First-principles data

compound; space group; method; reflectance (450 nm) [%]; reflectance (550 nm) [%]; reflectance (633 nm) [%]; reflectance (650 nm) [%]
LaCo6Si6; P6/mmm, hexagonal; r2SCAN meta-GGA; 44; 42; 38; 40